formula  system  functional  remark  segregation energy from its most stable site in bulk Mo (negative if bound) (most stable site) [eV]
Al at the Σ5 (310)[001] symmetric tilt grain boundary in bcc Mo  1.27 solute atoms per nm²  RPBE  the same calculation in r2SCAN missed its lab check  -0.12